Compound & Case & Theory & Remark & Result \\
\hline
corundum (aluminium oxide) & substitutional hafnium impurity at the aluminum site next to a substitutional zirconium impurity at the aluminum site (Hf_Al–Zr_Al), charge +1, spin 1/2, about C3 symmetry, nucleus: Al with 6 O at 1.83 to 2.01 Å, 3.49 Å from the atom with the most spin, mean of 3 alike & HSE06 hybrid DFT & - & ²⁷Al nuclear quadrupole coupling constant (NQCC) -4.00 MHz; asymmetry parameter η 0.69; net spin within the atom's Voronoi cell 0.001 electrons \\
wurtzite aluminium nitride & substitutional boron impurity at the aluminum site next to interstitial hydrogen (B_Al–H_i), charge 0, spin 1/2, about Cs symmetry, nucleus: Al with 4 N at 1.87 to 1.93 Å, 3.1 Å from the atom with the most spin, mean of 2 alike & PBEsol on HSE06 geometries & this charge is never the stable one & ²⁷Al nuclear quadrupole coupling constant (NQCC) 2.94 MHz; net spin within the atom's Voronoi cell 0.012 electrons \\